First-principles data

According to SevenNet-0 (machine-learned potential), Ba2ZrSnO6 (Fm-3m) (remark: doubtful: the cell and its end members may not have kept one structure) has a BaSnO3–BaZrO3 mixing energy (Pm-3m endmembers as reference) of -30.13 meV per atom.